Calculated properties

| Formula | Symmetry | System | Functional | Remark | m_e* [m_e] |
|---|---|---|---|---|---|
| Pb₂HfZrO₆ | No. 38 | 1/1 superlattice | vdW-DF-C09 | - | 0.33 |
| PbZrO₃ | No. 38 | - | DFT-PBEsol | - | 0.34 |
| CsRbMgCdSb₂ | No. 25 | 1/1 superlattice | DFT-r2SCAN | - | 0.18 |
| BaLiCuO₂ | No. 74 | 1/1 superlattice | DFT-r2SCAN | - | 0.51 |
| KGaS₂ | No. 5 | - | DFT-r2SCAN | - | 0.37 |
| AlGaN2 | P3m1 | 2 + 2 superlattice | DFT-r2SCAN | - | 0.25 |
| MgSnSbAs | Cc | - | MS-B86bl | - | 0.07 |
| Al2Te3 | I41md | - | mBJ | - | 0.45 |
| SrCaCo₄Ga₄ | No. 22 | 1/1 superlattice | DFT-HSE06 | - | 0.31 |
| RbCs₂Cu₃P₂ | No. 166 | - | DFT-HSE06 | doubtful | 0.55 |
| K₂Al₂SeS₃ | No. 8 | - | DFT-PBEsol | doubtful | 0.40 |
| K₂TaNbO₆ | No. 160 | 1/1 superlattice | DFT-HSE06 | - | 0.60 |